According to r²SCAN ΔSCF, an added Al atom (bonded to 1 O at 1.82 Å, 1 C at 2.07 Å and 2 Al at 2.74 to 2.78 Å; in the electrode's outer plane) at Al on Ti's site (in the electrode's outer plane) in a stack of monoclinic HfO₂(001) sandwiched between Ti₃AlC(001) electrodes (remark: atoms' shifts narrowly missed their lab check; one small model of the interface; the stack's own moments are left out) has an Al 2p BE (vs. E_F, calibrated to one measured line) of 73.35 eV.

According to PBEsol ΔSCF on HSE06 geometries, an added Al atom (bonded to 3 N at 1.85 to 1.91 Å; 2.1 Å into the amorphous Si3N4 from the interface) at a Si dangling bond (backed by three N) with Al in place of the Si (charge -3; spin moment 1 μB; 2.1 Å into the amorphous Si3N4 from the interface) in a stack of SiO2 on Si3N4 (remark: atoms' shifts narrowly missed their lab check; one small model of the interface; the mean of any spin-split line; includes a move of the unpaired electrons, which photoemission may not show) has an Al 2p core-electron binding energy (CEBE) relative to E_v of amorphous Si₃N₄, after one-point calibration to experiment of 70.71 eV.

According to LAK ΔSCF on r²SCAN geometries, an added Al atom (bonded to 4 O at 1.72 to 1.83 Å; 3.0 Å into the amorphous SiO2 from the electrode's outer plane) at Al on Si's site (3.0 Å into the amorphous SiO2 from the electrode's outer plane) in a stack of metal-insulator-metal stack (amorphous SiO₂, W(110) electrodes, O excess of 1.8 atoms/nm²) (remark: atoms' shifts narrowly missed their lab check; one small model of the interface; the stack has a lower, rebuilt form; includes a wider rearrangement of the stack; the oxide's binding energies are probably too high) has an Al 2p BE (vs. E_F, calibrated to one measured line) of 74.93 eV.

According to PBEsol ΔSCF on r²SCAN geometries, an added Al atom (bonded to 1 O at 1.84 Å and 4 N at 2.03 to 2.12 Å; 0.4 Å outside the electrode's outer plane) at Al on Ti's site (0.4 Å outside the electrode's outer plane) in a stack of monoclinic HfO₂(010) sandwiched between TiN(001) electrodes (remark: atoms' shifts narrowly missed their lab check; one small model of the interface; the stack has a lower, rebuilt form; the oxide's binding energies are probably too high) has an Al 2p BE (vs. E_F, calibrated to one measured line) of 74.63 eV.

At the HSE06 ΔSCF level, an added Al atom (bonded to 3 O at 1.90 to 2.03 Å and 1 Al at 2.69 Å; 1.3 Å into the monoclinic HfO2 from the interface) at an O vacancy with 2 Al in place of 2 Hf beside it (charge -2; 1.3 Å into the monoclinic HfO2 from the interface) in a stack of monoclinic HfO₂(001) slab supported on non-crystalline SiO₂ (remark: atoms' shifts narrowly missed their lab check; one small model of the interface; includes a wider rearrangement of the stack) shows a core-level Al 2p binding energy (from the valence band maximum of monoclinic HfO2, calibrated to one measured line) of 70.27 eV.